Computed values

We ran PET-OMat-S (machine-learned potential) on Mn4Fe2PtNi3 [P4mm] and found that its enthalpy of formation is 0.01 eV atom⁻¹.